Computed values

| Compound | Space group | System | Method | Remark | Isotropic hyperfine parameter A_iso of ¹⁴N [MHz] | ¹⁴N anisotropic hyperfine constant b (A∥ = a + 2b) [MHz] |
|---|---|---|---|---|---|---|
| wurtzite AlN | P6_3mc | substitutional Se on the N site, charge 0, spin 1/2, about Cs symmetry, nucleus: N with 4 Al at 1.86 to 1.90 Å, 1.88 Å from the atom with the most spin, mean of 2 alike | r2SCAN on HSE06 geometries | in a test radical the isotropic part was over 25% off the all-electron value | 37.4 | 2.21 |